Simulation summary

| Compound | Space group | System | Theory | Remark | Result |
|---|---|---|---|---|---|
| Ga$_{3}$AlP$_{4}$ | P-43m, no. 215 | substitutional Se on the P site, atomically ordered alloy, each species in equilibrium with its pure elemental phase | DFT-HSE06 | not checked against measurements | defect formation enthalpy with the Fermi energy at midgap -0.03 eV; thermodynamically stable charge state at E$_{F}$ = E$_{VBM}$ + E$_{g}$/2 1 e; defect formation energy of the +1 charge state for E$_{F}$ at the valence band edge -1.17 eV; defect formation energy of the 0 charge state for E$_{F}$ at the valence band edge 0.97 eV |
| MgZn$_{3}$Se$_{4}$ | P-43m, no. 215 | substitutional Y on the Mg site, atomically ordered alloy, each species in equilibrium with its pure elemental phase | rev-vdW-DF2 with HSE06 band edges | not checked against measurements | defect formation enthalpy with the Fermi energy at midgap -0.63 eV; thermodynamically stable charge state at E$_{F}$ = E$_{VBM}$ + E$_{g}$/2 1 e |